PBEsol (partly with r2SCAN force constants) + T-matrix and Boltzmann transport run on 4H-SiC, Se dopant on a C site, 4H, C(h) site, neutral defect, directionally averaged (remark: the same calculation in r2SCAN missed its lab check; from a small supercell, whose images affect the defect strongly) finished: defect density required to reduce the lattice thermal conductivity by 10% at 300 K = 1.5e+18 cm⁻³, defect density required to reduce the lattice thermal conductivity by 50% at 300 K = 3.8e+19 cm⁻³